Cu1 La1 Se1 Te1 (P2₁/c, no. 14) was studied in r2SCAN+rVV10 shifted to the HSE06 gap, where its refractive index at long wavelengths equals 3.25, its electronic permittivity equals 10.6, its refractive index at 589 nm equals 3.92, its birefringence at long wavelengths equals 0.199, its birefringence at 589 nm equals 0.455 and its onset of direct absorption at 1 per μm equals 1.08 eV. Ca3 Sn1 (P6₃/m, no. 176) was studied in r2SCAN meta-GGA, where its plasma frequency equals 2.16 eV, its rms Fermi velocity equals 4.35 ×10⁵ m/s, its resistivity times mean free path equals 46.4 ×10⁻¹⁶ Ω m², its lowest plasma frequency equals 2.10 eV, its highest plasma frequency equals 2.26 eV and its resistivity times mean free path along best axis equals 41.2 ×10⁻¹⁶ Ω m².